Calculated properties

crystal, system, theory, remark, principal ⁷³Ge hyperfine value (smallest in size) [MHz], principal ⁷³Ge hyperfine value (middle in size) [MHz], principal ⁷³Ge hyperfine value (largest in size) [MHz]
diamond-cubic germanium, "Ga-vacancy pair (GaGe–VGe), at the measured lattice, charge 0, spin 1/2, about Cs symmetry, nucleus: Ge with 3 Ge at 2.47 to 2.48 Å, with the most spin", HSE06, "sensitive to the k-mesh; rough, as it's sensitive to the k-mesh; the isotropic part lacks core polarization", -178, -178, -230